Compound  System  Theory  Remark  Result
α-cristobalite SiO2(101) with 4.9 single silanols per nm²  reaction O-Mo(NtBu)2(NMe2)* + NH3 → O-Mo(NtBu)2(NH2)* + HNMe2 (co-reactant's ligand exchange; following O-H* + Mo(NtBu)2(NMe2)2 → O-Mo(NtBu)2(NMe2)* + HNMe2; the grafted Mo is bonded to one O of the surface), 1.63 nm² cell  r2SCAN+rVV10  this method missed its lab check on barriers; a higher saddle may lie on the way; a lower path may exist  ΔE‡ (from the adsorbed state) 1.09 eV; apparent activation energy (TS relative to the separated reactants) 0.42 eV; reverse barrier height with respect to the products in their adsorbed state 0.74 eV
Si(100)-(2×1), with one H on each dimer atom  etch step (*Si)Si(OH)3 + H2O(g) + NH3(g) → *SiH + NH3(g) + Si(OH)4(g) (H2O breaking the last Si-Si back bond, with NH3 as the proton's relay; once the site has reacted with 2 H2O), 1.18 nm² cell  ωB97M-V//r2SCAN+rVV10 with a CCSD(T) cluster correction  r2SCAN+rVV10 missed its lab check on barriers  barrier height measured from the adsorbed state 0.71 eV; energy of the transition state relative to the isolated reactants -0.21 eV; energy barrier of the back reaction from the adsorbed products 1.59 eV; Ea,overall (largest rise from any state to a later one, incl. desorption) 0.71 eV